Calculations on a (11-22)-oriented surface of KGa5SnP6 (space group P3m1, trigonal) with r²SCAN (remark: may be polar) yield a surface energy per unit area of 0.88 J m-2.
Calculations on a (011)-oriented surface of Ag2InGaTe2Se2 (space group C2, monoclinic) with r²SCAN yield a surface energy per unit area of 0.27 J m-2.
Calculations on a (110)-oriented surface of strontium pyrotantalate (space group Fd-3m, cubic) with r²SCAN (remark: may be polar) yield a surface energy per unit area of 1.56 J m-2.
Calculations on the (113) surface of LuZrHgTl5 (space group P4/mmm) with r²SCAN yield a surface energy per unit area of 0.59 J m-2.
Calculations on a (111)-oriented surface of Ag2ZnGeS4 (space group P-42m, tetragonal) with r²SCAN yield a surface energy per unit area of 0.47 J m-2.
Calculations on a (11-20)-oriented surface of FeRu3Si4 (space group R-3m, rhombohedral) (spin polarisation off) with r²SCAN yield a surface energy per unit area of 1.68 J m-2.
With r²SCAN, we obtain for the (0001) surface of CdGeTeO6 (space group P312) a surface energy per unit area of 0.88 J m-2.
With r²SCAN, we obtain for a (0001)-oriented surface of TlTiS2 (space group P63/mmc, hexagonal) a surface energy per unit area of 0.24 J m-2.
Calculations on a (310)-oriented surface of ZnGaGeN3 (space group C2221, orthorhombic) with r²SCAN yield a surface energy per unit area of 1.96 J m-2.
Calculations on a (010)-oriented surface of MgGaSbSe (space group Pmn21, orthorhombic) with r²SCAN+rVV10 yield a surface energy per unit area of 0.53 J m-2.
With PBEsol, we obtain for a (110)-oriented surface of TiCoRuAl (space group F-43m, cubic) (spin polarisation off) a surface energy per unit area of 2.75 J m-2.
Calculations on the (11-20) surface of FeAl3N4 (space group P63mc) with PBEsol yield a surface energy per unit area of 2.02 J m-2.
With r²SCAN, we obtain for a (100)-oriented surface of Sr4Al6WO16 (space group I-4, tetragonal) (remark: perhaps lowered by a distortion) a surface energy per unit area of 1.42 J m-2.
With r²SCAN, we obtain for a (001)-oriented surface of ordered Mg0.5Cd0.5P2 (space group Pc, monoclinic) a surface energy per unit area of 0.52 J m-2.
With r²SCAN, we obtain for a (010)-oriented surface of Sr2Pd (space group Pnma, orthorhombic) a surface energy per unit area of 0.46 J m-2.
With r²SCAN, we obtain for a (031)-oriented surface of Ta10Ga5GeC2 (space group Amm2, orthorhombic) a surface energy per unit area of 2.41 J m-2.
With r²SCAN+rVV10, we obtain for the (111) surface of Cs3BiTe3 (space group Pnma) a surface energy per unit area of 0.19 J m-2.
With r²SCAN, we obtain for a (10-1)-oriented surface of MgZnSi2N4 (space group P21, monoclinic) (remark: may be polar) a surface energy per unit area of 2.40 J m-2.
Calculations on a (001)-oriented surface of Ca3YO4 (space group I4/mmm, tetragonal) with PBEsol yield a surface energy per unit area of 0.73 J m-2.
Calculations on the (111) surface of Cu2HgTiTe4 (space group P-42m) with r²SCAN yield a surface energy per unit area of 0.37 J m-2.
Calculations on a (013)-oriented surface of BPH4 (space group Amm2, orthorhombic) with r²SCAN+rVV10 (remark: may be polar) yield a surface energy per unit area of 0.35 J m-2.
With r²SCAN, we obtain for the (320) surface of Si12C13P (space group I-4) a surface energy per unit area of 2.92 J m-2.
With r²SCAN+rVV10, we obtain for a (011)-oriented surface of biphenyl (phenylbenzene) a surface energy per unit area of 0.16 J m-2.
With r²SCAN+rVV10, we obtain for a (112)-oriented surface of ordered Sn3As3.5P0.5 (space group C2, monoclinic) (remark: may be polar) a surface energy per unit area of 0.76 J m-2.
With r²SCAN, we obtain for a (311)-oriented surface of spinel MnRh2O4 a surface energy per unit area of 1.63 J m-2.
Calculations on a (11-24)-oriented surface of calcium monoselenide (space group P63/mmc, hexagonal) with r²SCAN yield a surface energy per unit area of 0.67 J m-2.
With r²SCAN+rVV10, we obtain for a (101)-oriented surface of WMo2Sb4AsTe2 (space group I4/mmm, tetragonal) (remark: may be polar) a surface energy per unit area of 1.29 J m-2.
Calculations on the (111) surface of W3Mo (space group Pm-3n) with r²SCAN+rVV10 yield a surface energy per unit area of 4.10 J m-2.
Calculations on the (10-12) surface of Mg3Se2S (space group P63/mmc) with r²SCAN+rVV10 yield a surface energy per unit area of 0.81 J m-2.
Calculations on a (30-31)-oriented surface of Cs2TiMo3O12 (space group P321, trigonal) with r²SCAN (remark: perhaps lowered by a distortion) yield a surface energy per unit area of 0.24 J m-2.
Calculations on the (10-14) surface of CdIn2TiO6 (space group R3) with r²SCAN yield a surface energy per unit area of 1.17 J m-2.
Calculations on a (10-1)-oriented surface of Cu5HgSn2Te4Se4 (space group P2, monoclinic) with r²SCAN yield a surface energy per unit area of 0.37 J m-2.